First-principles data

Sc₂Au₃ (#139) by r²SCAN => atomic volume 19 A^3/atom
MgNiPtZn (I-4m2) by r²SCAN => atomic volume 14 A^3/atom
LaSi2P6 (Cmc21) by r²SCAN => atomic volume 21 A^3/atom
Ir₂VGa (#123) by r²SCAN => atomic volume 14 A^3/atom